First-principles data

r²SCAN+SOC run on Ta2WN3 in P-6m2, neutral N vacancy (next to 6 Ta), 24-atom cell, from the pure elements (remark: doubtful: it includes the strain energy of another functional's geometry) finished: defect formation enthalpy ΔHf = 4.07 eV